Calculated properties

OH on the clean rutile SnO2(110) surface, associative (non-dissociative) adsorption at 0.78 nm⁻²; HSE06-D3//r2SCAN+rVV10 (remark: not checked against measurements; depends on the slab's thickness); adsorption energy (negative if bound): -1.42 eV
AlI3 on the Al/Ni-terminated (110) surface of NiAl; optB88-vdW//rev-vdW-DF2 (remark: the same calculation in rev-vdW-DF2 missed its lab check); adsorption energy E_ads (negative = bound): -2.06 eV; energy of formation from Al(s), HI(g) and H2(g): -5.01 eV
AlMe2(OiPr) adsorbed on α-cristobalite SiO2(101) with 4.9 single silanols per nm², associative (non-dissociative) adsorption at 0.61 nm⁻²; r2SCAN+rVV10 (remark: this method missed its lab check; counts from the monomer, though the vapour can be largely dimers); adsorption energy (negative if bound): -1.67 eV
Ni(tmeda)Cl2 adsorbed on Ni/Si-terminated NiSi(010) (axes b < a < c), tmeda: tetramethylethylenediamine; RPBE//rev-vdW-DF2 (remark: the same calculation in rev-vdW-DF2 missed its lab check; may be bound too weakly, as this method favours another spin; some starts fell apart, so it may be short-lived); adsorption energy E_ads (negative = bound): -1.10 eV; formation energy relative to Ni(s), CH4(g), NH3(g), HCl(g) and H2(g): 5.73 eV
tricarbonyl(2,3-dimethylbutadiene)ruthenium adsorbed on bare Mo(110), coverage 0.89 per nm², intact; r2SCAN+rVV10 (remark: this method missed its lab check; at best metastable, as a reacted form is lower in r2SCAN+rVV10); adsorption energy (negative if bound): -5.60 eV
Mo(NMe2)4 adsorbed on W(110), with half a layer of O in threefold hollows (2×1), associative (non-dissociative) adsorption at 0.88 nm⁻²; r2SCAN+rVV10 (remark: not checked against measurements); adsorption energy (negative if bound): -2.50 eV
CHF3 adsorbed on fluorinated monoclinic HfO2(001), with 7.6 bridging F per nm², coverage 0.95 per nm², intact; RPBE-D3//r2SCAN+rVV10 (remark: not checked against measurements; one of several forms of this termination; the surface is metastable, as it has a lower form); adsorption energy (negative if bound): -0.33 eV
RuF3(ads) on Ru(0001); RPBE//rev-vdW-DF2 (remark: the same calculation in rev-vdW-DF2 missed its lab check; some starts fell apart, so it may be short-lived); adsorption energy E_ads (negative = bound): -3.20 eV; energy of formation from Ru(s), HF(g) and H2(g): 0.57 eV